DFT results

r2SCAN on r2SCAN+rVV10 geometries predicts that the reaction Al-O + H2 → Al-H + H-O of one molecule with one Al-O bond in LaAlO3 (amorphous) (average of 3 typical bonds) (remark: barely checked against measurements; a learned potential made the glass; probably about 0.2 eV too low, to judge by coupled cluster on molecules; the search is unsure in glasses with a metal; many such bonds gave no path; at some sites the attacked bond doesn't fully break) has a saddle-point energy (isolated molecule + pristine glass taken as zero) of 2.37 eV.

DFT-r2SCAN gives an O atom (neighbours Ga at 1.94 Å (which has 3 O), In at 2.13 Å (5 O), In at 2.17 Å (6 O); 2.64 Å from the defect) at an O vacancy holding one H (charge -1; as H on metal; the missing O was bonded to 2 In and 2 Ga; nearest metals Ga at 1.9 Å, In at 2.1 Å, In at 2.2 Å, Ga at 2.3 Å and Ga at 3.6 Å) in amorphous In-Ga-O with In:Ga = 1:1 (remark: such values missed their lab check; a learned potential made the glass; metals trap two of the electrons, and in HSE06 such forms are almost never as stable as charge +1) a nuclear quadrupole coupling constant C_Q of ¹⁷O of 5.16 MHz and an electric-field-gradient (EFG) asymmetry η of 0.21.